monoclinic Cl1 Na1 O2 in C2/c by hybrid DFT (HSE06) (remark: without LO-TO splitting) → highest phonon wavenumber at q = 0 (without LO–TO splitting) 891 cm-1